Simulation summary

the gas-phase dissociative electron attachment e⁻ + TaCl3Br → TaCl2Br + Cl⁻ was studied in CCSD(T)//ωB97X-D3(BJ) (remark: not checked against measurements; a ground state's spin is unsure), where its thermochemical threshold energy at 0 K equals 0.88 eV. Within LAK on r²SCAN geometries, an O vacancy holding one H (charge 0; as H on metal; the missing O was bonded to 2 Ga and 1 Zn; nearest metals Ga at 1.6 Å, Zn at 2.1 Å, Ga at 2.3 Å, Ga at 3.1 Å and Zn at 3.1 Å) in amorphous InGaZnO_x (In/Ga/Zn molar ratio 1/2/1) (remark: not checked against measurements; a learned potential made the glass; this form is never the stable one in HSE06) is found to have a standard deviation of the whole ESR pattern from In, Ga and H hyperfine splittings of 59.8 mT, a standard deviation of the whole ESR pattern from In, Ga and H hyperfine splittings (without the nucleus that adds most) of 4.1 mT and a participation ratio of the spin (as a share of a cell of about 170 atoms) of 0.041. Within transition-state theory on optB88-vdW//r²SCAN+rVV10, the reaction [C2F3O2]* + Ru(EtCp)2 → EtCp* + [C2F3O2]Ru(EtCp) (Ru(EtCp)2 = bis(ethylcyclopentadienyl)ruthenium) at a full inhibitor layer of CF3COOH (bound by CF3COOH + OH* → C2O2F3* + H2O; 3.4 per nm²), less one molecule per cell, on a-SiO₂ with a surface OH coverage of 4.1 per nm² (1.45 nm² cell, gas at 10 Pa) (remark: not checked against measurements; a higher saddle may lie on the way; from a constrained structure, not a true saddle; one patch of a glass that a learned potential made; the slab has a lower form; with estimated vibrations) is found to have a log10 of the rate constant of the reaction from the adsorbed state in s⁻¹ (250 °C) of -12.8. The reaction Si-C + H2 → Si-H + H-C of one molecule with one Si-C bond in a-SiOCN containing 11 at.% H (Si₄₀O₄₀N₁₈C₁₀H₁₄ cell) (at one 1.99 Å bond picked for a low transition state, with the attacked Si bonded to 2 O, 1 N and 1 C, and the leaving C to 4 Si at angles of 101°, 109° and 119° to the bond, at the transition state) was studied in r²SCAN+rVV10 (remark: the glass is a bond-switching model; other bonds change too), where its imaginary wavenumber with the rest of the glass held still equals 514 cm-1, its distance from the attacked Si to the leaving C equals 2.75 Å, its distance from the attacked Si to the molecule's attacking H equals 1.74 Å, its distance from the molecule's attacking H to the transferred H equals 0.83 Å and its distance from the leaving C to the transferred H equals 1.85 Å. the reaction Ni(tmeda)* → Ni(CH3N(CH3)CH2CHN(CH3)CH3)* + H* on Al/Ni-terminated NiAl(110) (tmeda: tetramethylethylenediamine) was studied in r²SCAN+rVV10//rev-vdW-DF2 (remark: this method puts whole depositions too far uphill), where its reaction energy (each species adsorbed separately) equals 0.28 eV. wurtzite-type GaN with zinc substituted on 33.3% and niobium on 16.7% of the cation sites (stress-free, one quasi-random Ga24Zn16Nb8N48 cell, uniform polarization reversal through the layered hexagonal structure) was studied in r²SCAN+rVV10, where its mean travel of the anions relative to the cations equals 1.215 Å and its effective charge of an anion over its travel equals -3.01 e. Within r2SCAN meta-GGA, (111) cleavage with H occupying interstitial sites on the fracture plane in Cu (Fm3̄m) (9.04 H per nm² or 1 per 2 primitive cells of the plane, neutral cell, cut between atomic planes 2.06 Å apart) (remark: not checked against measurements) is found to have a relaxed work of separation (both faces together) of 2.05 J/m². A substitutional carbon impurity at the oxygen site (CO) in monoclinic Ga₂O₃ (in its lowest form at each charge) was studied in HSE06 hybrid DFT (remark: the supercell may bias an open shell's anisotropy; not checked against measurements), where its slope of the formation energy with tensile biaxial strain in the (001) plane (charge -1, Fermi level at the valence band top) equals -154 meV/% and its slope of the formation energy with tensile strain under uniaxial stress along [100] (charge -1, Fermi level at the valence band top) equals -27 meV/%.